Calculations on the Hf-O pair (Hf(Al)–O(N)) in wurtzite aluminium nitride (-1 charge state, S = 1/2, symmetry close to Cs) with PBEsol on HSE06 geometries yield an integrated spin density summed over all Al sites of 0.34 electrons, an integrated spin density summed over all Hf sites of 0.37 electrons, an integrated spin density summed over all N sites of 0.26 electrons and an integrated spin density summed over all O sites of 0.02 electrons.